First-principles data

gaseous CH3CH2OSiH2CH2SiH2CH3 was studied in ωB97X-D3(BJ), where its permanent electric dipole moment (μ) equals 1.14 D.
Within PBE0-D3(BJ)//ωB97X-D3(BJ), the ligand-exchange pathway from NbBr5 + Al(CH3)3 to Nb(CH3)Br4 + Al(CH3)2Br in the gas phase (remark: not checked against measurements) is found to have a ΔH_rxn at 298 K of -45.9 kJ/mol.
the reaction Si(CH3)3* → Si(CH3)2* + CH3* on Ir(111) was studied in RPBE//rev-vdW-DF2, where its activation energy from the adsorbed reactant equals 0.45 eV.
the gas-phase ion-pair dissociation e⁻ + SiHClBr2 → SiHBr2⁺ + Cl⁻ + e⁻ was studied in ωB97M-V//ωB97X-D3(BJ) (remark: not checked against measurements), where its 0 K thermochemical limit for the reaction equals 8.64 eV.